PBEsol+SOC predicts that DyCoSi in P4/nmm has a net magnetic moment of 1.55 μB/atom.
r2SCAN-L gives intermetallic Co4Hf3V in #229 a net magnetic moment of 0.65 μB/atom.